Calculated properties

LDA run on Ag3Ca3As2P (P-62m) (remark: doubtful: it includes the strain energy of another functional's geometry) finished: energy of mixing from CaAgAs and CaAgP in the P-62m structure = 4.757 meV/atom